First-principles data

formula, space group, case, theory, remark, result, experimental value
Fe1 Mo4 Ta5, R-3m, -, r2SCAN, -, shear elastic modulus 96 GPa; modulus of elasticity 254 GPa, -
ordered Ta0.5Nb0.5C, C2/m, -, r2SCAN, -, shear elastic modulus 220 GPa; modulus of elasticity 538 GPa, -
stannite-type CuZn2InSe4, -, -, Boltzmann equation in r2SCAN, -, "proportion of κL due to wave-like phonon tunnelling at room temperature (Boltzmann equation, r2SCAN) 1.75 %; κL,max/κL,min at room temperature (r2SCAN, BTE) 1.00; r2SCAN BTE phonon thermal conductivity κph in the direction of poorest heat conduction at room temperature 8.21 W/m-K; mean fractional phonon linewidth at room temperature from r²SCAN Boltzmann transport calculations 1.82 %; directionally averaged lattice thermal conductivity κL at room temperature from the r2SCAN phonon BTE 8.23 W/m-K; r2SCAN orientationally averaged lattice thermal conductivity κ_lat for 20 nm grains at room temperature 1.98 W/m-K", -
B4 Ba2 Se13, P21/c, -, r2SCAN, -, "phonon mean free path at 50% cumulative lattice thermal conductivity at room temperature (BTE, r2SCAN) 19.7 nm; κL (avg., isotopically pure, 300 K, r2SCAN-BTE) 0.59 W/m-K; r2SCAN BTE 4ph share of heat-carrying phonon scattering at room temperature 6.0 %; largest eigenvalue of κ_lat (r2SCAN, phonon BTE, T = 300 K) 0.85 W/m-K", -
ordered Sn0.75Ge0.25O2, P3221, -, "r2SCAN, averaged at 300 K, over all directions", -, mean hole effective mass mh* 16.08 m_0, -
Ga3 Os1, P42/mnm, -, HSE06, -, calculated smallest direct gap 1.48 eV, -
B1 Ca3 O3 P1, P63/mmc, -, r2SCAN, -, shear elastic modulus 49 GPa; modulus of elasticity 119 GPa, -
As1 Ga1 Ge2, I-42d, "temperature: 300, mass of: As, mass: 121.8", "Boltzmann equation in r2SCAN+rVV10, with As's mass set to 121.8", -, "relative coherence contribution to the lattice thermal conductivity at room temperature (BTE, r2SCAN, one element's mass changed) 0.82 %; 4-phonon to total scattering rate ratio τ_4ph⁻¹/τ_tot⁻¹ for heat-carrying modes with one element's mass rescaled (phonon BTE, r2SCAN, 300 K) 8.9 %; phonon mean free path at 50% cumulative lattice thermal conductivity at room temperature (BTE, r2SCAN, one element's mass changed) 166.7 nm; κph,a (300 K, r2SCAN BTE, modified mass for one atomic species) 25.21 W/m-K; b-direction κph at room temperature from the Peierls–Boltzmann equation at the r²SCAN level, with one element assigned a different atomic mass 25.21 W/m-K; lattice thermal conductivity along the c axis at room temperature (BTE, r2SCAN, one element's mass modified) 23.84 W/m-K", -
O6 V1 Y3, Cmc21, temperature: 300, Boltzmann equation in r2SCAN, -, "mode-averaged phonon linewidth normalized by frequency at room temperature with the r2SCAN meta-GGA 2.2 %; proportion of κL due to wave-like phonon tunnelling at room temperature (Boltzmann equation, r2SCAN) 10.84 %", -
PaSc, P-6m2, (10-10) surface, r2SCAN+rVV10, -, γ_surf 1.73 J/m2, -
La2 O4 Sr1, Fd-3m, -, HSE06, -, calculated smallest direct gap 5.16 eV; ρ 5.23 g/cm^3; decomposition energy ΔEd (compound minus competing phases) 61 meV per atom, -
Co1 Ge2 O6 Sr1, C2/c, -, r2SCAN+U, -, ρ 5.11 g/cm^3; decomposition energy ΔEd (compound minus competing phases) -5 meV per atom, -
V2SnC MAX phase, P63/mmc, -, r2SCAN, -, volume per atom 13.6 Å3/atom, -
B2 W3 (111), Cmmm, -, r2SCAN, -, WF 4.89 eV, -
Er3Al5O12 garnet, -, -, r2SCANh, -, ρ 6.52 g/cm^3; decomposition energy ΔEd (compound minus competing phases) -19 meV per atom, density = 6.36 g/cm³ (garnet)
Li2 Se4 Sn1 Zn1, Pc, -, r2SCAN, -, "r2SCAN phonon thermal conductivity in the a direction at room temperature from Boltzmann transport theory 5.54 W/m-K; BTE-calculated b-direction phonon thermal conductivity κph at room temperature in r2SCAN 4.88 W/m-K; c-axis lattice thermal conductivity at room temperature from the Boltzmann transport equation with r2SCAN 5.03 W/m-K; phonon mean free path at 50% cumulative lattice thermal conductivity at room temperature (BTE, r2SCAN) 93.8 nm; κL (avg., isotopically pure, 300 K, r2SCAN-BTE) 5.10 W/m-K; Γ_4ph/Γ_total of heat-carrying phonons (r2SCAN, 300 K) 14 %", -
Tm4S3, R-3m, -, r2SCAN+rVV10, 4f moments left out, total magnetic moment per atom 0.00 Bohr magnetons per atom, -
2H-AgCoO2, P63/mmc, -, r2SCAN, -, shear elastic modulus 59 GPa; modulus of elasticity 159 GPa, -
X2-Y2SiO5, C2/c, -, "an optimally tuned hybrid (PBE-based, with a spin-orbit correction)", -, calculated direct–fundamental bandgap difference (optimally tuned hybrid functional) 0.00 eV, -
GaSiO3, P-31m, -, Boltzmann equation in the hybrid HSE06, -, ratio of maximum to minimum directional lattice thermal conductivity at room temperature from the Boltzmann transport equation with HSE06 1.65; lowest principal lattice thermal conductivity (LTC) at room temperature from an HSE06 phonon BTE calculation 30.78 W/m-K; mode-averaged phonon linewidth normalized by frequency at room temperature with the HSE06 hybrid functional 0.7 %; Tr(κph)/3 at room temperature at the HSE06 level 44.09 W/m-K, -
γ-Sr2GeSe4, -, -, ensemble Monte Carlo (on r2SCAN's valleys corrected by HSE06), -, drop in electron drift velocity from its peak to its value at twice the peak field 26 %; maximum of the electron velocity–field curve 0.71 10⁷ cm/s; electric field to reach 90% of the maximum electron drift velocity 110 kV/cm; MC-simulated electron mobility μn along the applied field 72 cm2/V·s; electric field at peak electron drift velocity 160 kV/cm; ensemble-averaged electron energy at a field strength of 20 kV/cm 0.044 eV, -
chalcopyrite BeSiAs2, I-42d, -, Slack's formula on r2SCAN's elastic constants, -, Slack-model lattice thermal conductivity κL at room temperature 24.12 W/m-K, -
GaOF, P41212, -, r2SCAN, -, volume per atom 11.2 Å3/atom, -
Y3Ge4, Cmcm, -, r2SCAN, -, B0 80 GPa, -